DFT results

AsO2 (space group Pnma, no. 62), (001) face, terminated by 2 O (out of AsO2) over As, As (out of AsO2), 2 O, 2 O, AsO2, As, As and AsO2 | r2SCAN+rVV10 | E − E_VBM of occupied surface states: 0.41 eV | depth of empty surface states below the conduction band minimum: 0.23 eV | isotropic part of the surface stress tensor (positive for tension): -0.9 N/m
Ba5B4O10F2 (space group C2/c, no. 15), (001) face, terminated by 2 O over B and O | r²SCAN | E − E_VBM of occupied surface states: 0.47 eV | depth of empty surface states below the conduction band minimum: 0.65 eV | isotropic part of the surface stress tensor (positive for tension): -0.3 N/m
MnOF2 (space group P21/c), (100) surface, ending in half a plane of O over half a plane of O and F | r²SCAN | E − E_VBM of occupied surface states: 0.29 eV | isotropic part of the surface stress tensor (positive for tension): 0.2 N/m
defect chalcopyrite ZnAl2Te4, (100) face, terminated by 2 Te over ZnAl2 | r2SCAN+rVV10 | E − E_VBM of occupied surface states: 0.58 eV | isotropic part of the surface stress tensor (positive for tension): 0.1 N/m
rock-salt BaTe (space group Fm-3m), (210) surface, ending in half a plane of BaTe over BaTe | r2SCAN+rVV10 | E − E_VBM of occupied surface states: 0.25 eV | isotropic part of the surface stress tensor (positive for tension): 0.4 N/m
Li3TaO4 (space group P2/c, no. 13), (001) face, terminated by Li3TaO4 over Li3TaO4 | r²SCAN | E − E_VBM of occupied surface states: 0.44 eV | isotropic part of the surface stress tensor (positive for tension): 2.0 N/m
Ni2TiO4 (space group Fd-3m, no. 227), (100) face, terminated by a half layer of Ni2O4 over Ti | r2SCAN+U | E − E_VBM of occupied surface states: 0.11 eV | depth of empty surface states below the conduction band minimum: 0.24 eV | isotropic part of the surface stress tensor (positive for tension): -0.5 N/m
IrSbS (space group Pca21, no. 29), (010) face, terminated by S over Ir | r²SCAN | E − E_VBM of occupied surface states: 0.36 eV | isotropic part of the surface stress tensor (positive for tension): -0.3 N/m